Simulation summary

Q: What does r2SCAN+D4 give for orthorhombic Bi2TeO6 [#68] (constrained to the Bi2SeO6 lattice)?
A: The calculated band-gap energy is 1.67 eV.

Task: estimate the HSEsol result for rhombohedral PtF3 (platinum trifluoride) [#167] (remark: doubtful: it relaxed to a cell whose proportions differ from the given one's by over 8%).
Answer: DOS within ~0.4 eV of E_F 0.299 states/eV per atom

Q: What does HSE03 give for orthorhombic CuVTiTa [#40]?
A: The DOS within ~0.4 eV of E_F is 0.754 states/eV per atom and the highest Gamma-point phonon wavenumber of the calculated cell is 350.5 cm⁻¹.

Q: What does LDA give for tetragonal LuYLi2S4 [#119]?
A: The average electron effective mass is 0.34 m₀.

Q: What does LDA give for tetragonal ZnPdYGe2 [#119]?
A: The calculated band-gap energy is 0.00 eV.

Q: What does PBEsol give for cubic MgBa2SeO6 [#225]?
A: The cell volume per atom is 12.5 Å^3/atom.

Task: estimate the PBEsol result for orthorhombic CdZnSr3Ba [#38].
Answer: cell volume per atom 38.1 Å^3/atom

Task: estimate the r²SCAN result for trigonal Pb2AuNi [#164] (biaxially strained by -2.4% in the (10-10) plane).
Answer: DOS within ~0.2 eV of E_F 0.518 states/eV per atom, average band velocity magnitude at E_F 7.481 10⁵ m/s and mean biaxial stress (tension positive) -2.887 GPa